Relaxed structures from a DFT study of these cases, among others:
- a bilayer of SnSSe (Se-Sn-S from the bottom) on PtSe2 in AbC AcB stacking; sites lettered from the bottom, anions in capitals, strained to a common lattice
- a bilayer of SnSSe (Se-Sn-S from the bottom) on PtSe2 in AbC BaC stacking; sites lettered from the bottom, anions in capitals, strained to a common lattice
- a bilayer of SnSSe (Se-Sn-S from the bottom) on PtSe2 midway between AbC AcB and AbC BaC stacking; sites lettered from the bottom, anions in capitals, strained to a common lattice
- a bilayer of SnSSe (Se-Sn-S from the bottom) on PtSe2 in AbC CbA stacking; sites lettered from the bottom, anions in capitals, strained to a common lattice
- a bilayer of SnSSe (Se-Sn-S from the bottom) on PtSe2 sliding from AbC AcB to AbC BaC stacking; sites lettered from the bottom, anions in capitals, strained to a common lattice
- a bilayer of SnSSe (Se-Sn-S from the bottom) on PtSe2 with its upper layer shifted 1/6 of the cell's long diagonal from AbC CbA stacking; sites lettered from the bottom, anions in capitals, strained to a common lattice
- a bilayer of SnSSe (Se-Sn-S from the bottom) on PtSe2 with its upper layer shifted 5/12 of the cell's long diagonal from AbC CbA stacking; sites lettered from the bottom, anions in capitals, strained to a common lattice
- a bilayer of SnSSe (Se-Sn-S from the bottom) on PtSe2 with its upper layer shifted 7/12 of the cell's long diagonal from AbC CbA stacking; sites lettered from the bottom, anions in capitals, strained to a common lattice

They can include metastable forms, forms that only their symmetry keeps from distorting, and reference structures, such as a clean host or a free molecule. Many lattices were held, and may come from another functional.

A free-standing sheet (1 S, 1 Se and 1 Sn atoms), relaxed in r2SCAN+rVV10:
3
Lattice="3.2583 -1.8681 0 3.2583 1.8681 0 0 0 18" pbc="T T F"
S 0 0 7.481
Sn 2.173 0 8.924
Se 4.344 0 10.519

A free-standing sheet (1 Pt and 2 Se atoms), relaxed in r2SCAN+rVV10:
3
Lattice="3.2134 -1.8553 0 3.2134 1.8553 0 0 0 17" pbc="T T F"
Se 0 0 7.186
Pt 2.142 0 8.5
Se 4.285 0 9.814

A free-standing sheet (1 S, 1 Se and 1 Sn atoms), relaxed in r2SCAN+rVV10:
3
Lattice="3.2134 -1.8553 0 3.2134 1.8553 0 0 0 18" pbc="T T F"
S 0 0 7.468
Sn 2.142 0 8.924
Se 4.285 0 10.532

A free-standing sheet (1 Pt, 1 S, 3 Se and 1 Sn atoms), relaxed in r2SCAN+rVV10:
6
Lattice="3.2134 -1.8553 0 3.2134 1.8553 0 0 0 23" pbc="T T F"
Se 0 0 6.761
Pt 2.142 0 8.075
Se 4.285 0 9.39
Se 4.285 0 13.172
Sn 2.142 0 14.785
S 0 0 16.241

A free-standing sheet (1 Pt, 1 S, 3 Se and 1 Sn atoms), relaxed in r2SCAN+rVV10 with the layers' lateral shift held:
6
Lattice="3.2134 -1.8553 0 3.2134 1.8553 0 0 0 23" pbc="T T F"
Se 0.001 0 6.892
Pt 2.144 0 8.207
Se 4.282 0 9.52
Se 5.363 0 13.042
Sn 3.211 0 14.654
S 1.067 0 16.11

A free-standing sheet (1 Pt, 1 S, 3 Se and 1 Sn atoms), relaxed in r2SCAN+rVV10:
6
Lattice="3.2134 -1.8553 0 3.2134 1.8553 0 0 0 23" pbc="T T F"
Se 0 0 7.092
Pt 2.142 0 8.41
Se 4.285 0 9.719
Se 0 0 12.842
Sn 4.285 0 14.453
S 2.142 0 15.907

A free-standing sheet (1 Pt, 1 S, 3 Se and 1 Sn atoms), relaxed in r2SCAN+rVV10 with the layers' lateral shift held:
6
Lattice="3.2134 -1.8553 0 3.2134 1.8553 0 0 0 23" pbc="T T F"
Se 0 0 7.053
Pt 2.141 0 8.37
Se 4.286 0 9.68
Se 0.536 0 12.882
Sn 4.82 0 14.493
S 2.677 0 15.947

A free-standing sheet (1 Pt, 1 S, 3 Se and 1 Sn atoms), relaxed in r2SCAN+rVV10 with the layers' lateral shift held:
6
Lattice="3.2134 -1.8553 0 3.2134 1.8553 0 0 0 23" pbc="T T F"
Se 0.001 0 7.028
Pt 2.141 0 8.344
Se 4.285 0 9.656
Se 1.077 0 12.906
Sn 5.354 0 14.517
S 3.209 0 15.972

A free-standing sheet (1 Pt, 1 S, 3 Se and 1 Sn atoms), relaxed in r2SCAN+rVV10 with the layers' lateral shift held:
6
Lattice="3.2134 -1.8553 0 3.2134 1.8553 0 0 0 23" pbc="T T F"
Se 0.001 0 7.052
Pt 2.142 0 8.368
Se 4.284 0 9.68
Se 1.615 0 12.882
Sn 5.889 0 14.493
S 3.743 0 15.948

A free-standing sheet (1 Pt, 1 S, 3 Se and 1 Sn atoms), relaxed in r2SCAN+rVV10:
6
Lattice="3.2134 -1.8553 0 3.2134 1.8553 0 0 0 23" pbc="T T F"
Se 0 0 7.08
Pt 2.142 0 8.396
Se 4.285 0 9.708
Se 2.142 0 12.855
Sn 0 0 14.465
S 4.285 0 15.92

A free-standing sheet (1 Pt, 1 S, 3 Se and 1 Sn atoms), relaxed in r2SCAN+rVV10 with the layers' lateral shift held:
6
Lattice="3.2134 -1.8553 0 3.2134 1.8553 0 0 0 23" pbc="T T F"
Se 6.425 0 6.899
Pt 2.141 0 8.213
Se 4.287 0 9.527
Se 3.202 0 13.035
Sn 1.075 0 14.647
S 5.363 0 16.103

A free-standing sheet (1 S, 1 Se and 1 Sn atoms), relaxed in rev-vdW-DF2:
3
Lattice="3.2339 -1.8671 0 3.2339 1.8671 0 0 0 18" pbc="T T F"
S 0 0 7.447
Sn 2.156 0 8.922
Se 4.312 0 10.553

A free-standing sheet (1 Pt, 1 S, 3 Se and 1 Sn atoms), relaxed in rev-vdW-DF2:
6
Lattice="3.2339 -1.8671 0 3.2339 1.8671 0 0 0 23" pbc="T T F"
Se 0 0 6.806
Pt 2.156 0 8.125
Se 4.312 0 9.444
Se 4.312 0 13.082
Sn 2.156 0 14.722
S 0 0 16.197

A free-standing sheet (1 Pt, 1 S, 3 Se and 1 Sn atoms), relaxed in rev-vdW-DF2 with the layers' lateral shift held:
6
Lattice="3.2339 -1.8671 0 3.2339 1.8671 0 0 0 23" pbc="T T F"
Se 0 0 6.937
Pt 2.158 0 8.257
Se 4.31 0 9.574
Se 5.398 0 12.952
Sn 3.231 0 14.59
S 1.073 0 16.065

A free-standing sheet (1 Pt, 1 S, 3 Se and 1 Sn atoms), relaxed in rev-vdW-DF2:
6
Lattice="3.2339 -1.8671 0 3.2339 1.8671 0 0 0 23" pbc="T T F"
Se 0 0 7.163
Pt 2.156 0 8.489
Se 4.312 0 9.8
Se 0 0 12.726
Sn 4.312 0 14.363
S 2.156 0 15.836

A free-standing sheet (1 Pt, 1 S, 3 Se and 1 Sn atoms), relaxed in rev-vdW-DF2 with the layers' lateral shift held:
6
Lattice="3.2339 -1.8671 0 3.2339 1.8671 0 0 0 23" pbc="T T F"
Se 0 0 7.113
Pt 2.154 0 8.437
Se 4.313 0 9.75
Se 0.542 0 12.776
Sn 4.85 0 14.413
S 2.693 0 15.886

A free-standing sheet (1 Pt, 1 S, 3 Se and 1 Sn atoms), relaxed in rev-vdW-DF2 with the layers' lateral shift held:
6
Lattice="3.2339 -1.8671 0 3.2339 1.8671 0 0 0 23" pbc="T T F"
Se 0.001 0 7.08
Pt 2.155 0 8.403
Se 4.312 0 9.718
Se 1.088 0 12.809
Sn 5.387 0 14.446
S 3.227 0 15.92

A free-standing sheet (1 Pt, 1 S, 3 Se and 1 Sn atoms), relaxed in rev-vdW-DF2 with the layers' lateral shift held:
6
Lattice="3.2339 -1.8671 0 3.2339 1.8671 0 0 0 23" pbc="T T F"
Se 0.001 0 7.099
Pt 2.156 0 8.421
Se 4.311 0 9.738
Se 1.629 0 12.79
Sn 5.925 0 14.427
S 3.765 0 15.9

A free-standing sheet (1 Pt, 1 S, 3 Se and 1 Sn atoms), relaxed in rev-vdW-DF2:
6
Lattice="3.2339 -1.8671 0 3.2339 1.8671 0 0 0 23" pbc="T T F"
Se 0 0 7.122
Pt 2.156 0 8.443
Se 4.312 0 9.762
Se 2.156 0 12.768
Sn 0 0 14.404
S 4.312 0 15.877

A free-standing sheet (1 Pt, 1 S, 3 Se and 1 Sn atoms), relaxed in rev-vdW-DF2 with the layers' lateral shift held:
6
Lattice="3.2339 -1.8671 0 3.2339 1.8671 0 0 0 23" pbc="T T F"
Se 6.467 0 6.944
Pt 2.155 0 8.264
Se 4.314 0 9.581
Se 3.219 0 12.945
Sn 1.083 0 14.584
S 5.4 0 16.058

A free-standing sheet (1 S, 1 Se and 1 Sn atoms), relaxed in optB86b-vdW:
3
Lattice="3.2297 -1.8647 0 3.2297 1.8647 0 0 0 18" pbc="T T F"
S 0 0 7.448
Sn 2.153 0 8.922
Se 4.306 0 10.553

A free-standing sheet (1 Pt, 1 S, 3 Se and 1 Sn atoms), relaxed in optB86b-vdW:
6
Lattice="3.2297 -1.8647 0 3.2297 1.8647 0 0 0 23" pbc="T T F"
Se 0 0 6.804
Pt 2.153 0 8.125
Se 4.306 0 9.445
Se 4.306 0 13.085
Sn 2.153 0 14.724
S 0 0 16.199

A free-standing sheet (1 Pt, 1 S, 3 Se and 1 Sn atoms), relaxed in optB86b-vdW with the layers' lateral shift held:
6
Lattice="3.2297 -1.8647 0 3.2297 1.8647 0 0 0 23" pbc="T T F"
Se 0 0 6.93
Pt 2.155 0 8.252
Se 4.304 0 9.571
Se 5.391 0 12.959
Sn 3.227 0 14.597
S 1.072 0 16.072

A free-standing sheet (1 Pt, 1 S, 3 Se and 1 Sn atoms), relaxed in optB86b-vdW:
6
Lattice="3.2297 -1.8647 0 3.2297 1.8647 0 0 0 23" pbc="T T F"
Se 0 0 7.152
Pt 2.153 0 8.479
Se 4.306 0 9.792
Se 0 0 12.737
Sn 4.306 0 14.374
S 2.153 0 15.846

A free-standing sheet (1 Pt, 1 S, 3 Se and 1 Sn atoms), relaxed in optB86b-vdW with the layers' lateral shift held:
6
Lattice="3.2297 -1.8647 0 3.2297 1.8647 0 0 0 23" pbc="T T F"
Se 0 0 7.107
Pt 2.151 0 8.432
Se 4.308 0 9.747
Se 0.541 0 12.783
Sn 4.844 0 14.42
S 2.689 0 15.893

A free-standing sheet (1 Pt, 1 S, 3 Se and 1 Sn atoms), relaxed in optB86b-vdW with the layers' lateral shift held:
6
Lattice="3.2297 -1.8647 0 3.2297 1.8647 0 0 0 23" pbc="T T F"
Se 0.001 0 7.073
Pt 2.152 0 8.397
Se 4.307 0 9.714
Se 1.086 0 12.817
Sn 5.38 0 14.454
S 3.223 0 15.927

A free-standing sheet (1 Pt, 1 S, 3 Se and 1 Sn atoms), relaxed in optB86b-vdW with the layers' lateral shift held:
6
Lattice="3.2297 -1.8647 0 3.2297 1.8647 0 0 0 23" pbc="T T F"
Se 0.001 0 7.094
Pt 2.153 0 8.418
Se 4.306 0 9.737
Se 1.626 0 12.796
Sn 5.918 0 14.432
S 3.76 0 15.905

A free-standing sheet (1 Pt, 1 S, 3 Se and 1 Sn atoms), relaxed in optB86b-vdW:
6
Lattice="3.2297 -1.8647 0 3.2297 1.8647 0 0 0 23" pbc="T T F"
Se 0 0 7.118
Pt 2.153 0 8.441
Se 4.306 0 9.761
Se 2.153 0 12.772
Sn 0 0 14.408
S 4.306 0 15.881

A free-standing sheet (1 Pt, 1 S, 3 Se and 1 Sn atoms), relaxed in optB86b-vdW with the layers' lateral shift held:
6
Lattice="3.2297 -1.8647 0 3.2297 1.8647 0 0 0 23" pbc="T T F"
Se 6.459 0 6.94
Pt 2.152 0 8.261
Se 4.308 0 9.581
Se 3.215 0 12.949
Sn 1.081 0 14.588
S 5.393 0 16.063

A free-standing sheet (1 Pt, 1 S, 3 Se and 1 Sn atoms), relaxed in LDA:
6
Lattice="3.193 -1.8435 0 3.193 1.8435 0 0 0 23" pbc="T T F"
Se 0 0 6.898
Pt 2.129 0 8.188
Se 4.257 0 9.479
Se 4.257 0 13.036
Sn 2.129 0 14.652
S 0 0 16.106

A free-standing sheet (1 Pt, 1 S, 3 Se and 1 Sn atoms), relaxed in LDA with the layers' lateral shift held:
6
Lattice="3.193 -1.8435 0 3.193 1.8435 0 0 0 23" pbc="T T F"
Se 6.385 0 7.031
Pt 2.13 0 8.323
Se 4.256 0 9.612
Se 5.327 0 12.903
Sn 3.191 0 14.518
S 1.061 0 15.971

A free-standing sheet (1 Pt, 1 S, 3 Se and 1 Sn atoms), relaxed in LDA:
6
Lattice="3.193 -1.8435 0 3.193 1.8435 0 0 0 23" pbc="T T F"
Se 0 0 7.31
Pt 2.129 0 8.61
Se 4.257 0 9.893
Se 0 0 12.621
Sn 4.257 0 14.238
S 2.129 0 15.687

A free-standing sheet (1 Pt, 1 S, 3 Se and 1 Sn atoms), relaxed in LDA with the layers' lateral shift held:
6
Lattice="3.193 -1.8435 0 3.193 1.8435 0 0 0 23" pbc="T T F"
Se 0.001 0 7.247
Pt 2.127 0 8.544
Se 4.259 0 9.829
Se 0.537 0 12.686
Sn 4.789 0 14.301
S 2.657 0 15.752

A free-standing sheet (1 Pt, 1 S, 3 Se and 1 Sn atoms), relaxed in LDA with the layers' lateral shift held:
6
Lattice="3.193 -1.8435 0 3.193 1.8435 0 0 0 23" pbc="T T F"
Se 0.001 0 7.202
Pt 2.127 0 8.497
Se 4.258 0 9.785
Se 1.077 0 12.731
Sn 5.319 0 14.346
S 3.184 0 15.797

A free-standing sheet (1 Pt, 1 S, 3 Se and 1 Sn atoms), relaxed in LDA with the layers' lateral shift held:
6
Lattice="3.193 -1.8435 0 3.193 1.8435 0 0 0 23" pbc="T T F"
Se 0.001 0 7.218
Pt 2.128 0 8.512
Se 4.257 0 9.803
Se 1.609 0 12.716
Sn 5.85 0 14.329
S 3.716 0 15.781

A free-standing sheet (1 Pt, 1 S, 3 Se and 1 Sn atoms), relaxed in LDA:
6
Lattice="3.193 -1.8435 0 3.193 1.8435 0 0 0 23" pbc="T T F"
Se 0 0 7.242
Pt 2.129 0 8.536
Se 4.257 0 9.828
Se 2.129 0 12.692
Sn 0 0 14.305
S 4.257 0 15.756

A free-standing sheet (1 Pt, 1 S, 3 Se and 1 Sn atoms), relaxed in LDA with the layers' lateral shift held:
6
Lattice="3.193 -1.8435 0 3.193 1.8435 0 0 0 23" pbc="T T F"
Se 0 0 7.041
Pt 2.128 0 8.333
Se 4.258 0 9.623
Se 3.179 0 12.893
Sn 1.069 0 14.508
S 5.331 0 15.961

A free-standing sheet (1 Pt, 1 S, 3 Se and 1 Sn atoms), relaxed in r2SCAN+rVV10 with the layers' lateral shift held:
6
Lattice="3.2134 -1.8553 0 3.2134 1.8553 0 0 0 23" pbc="T T F"
Se 3.214 1.854 6.968
Pt 2.142 -0.001 8.284
Se 4.285 0.002 9.596
Se 1.076 0.454 12.965
Sn 5.354 0.467 14.577
S 3.21 0.47 16.032
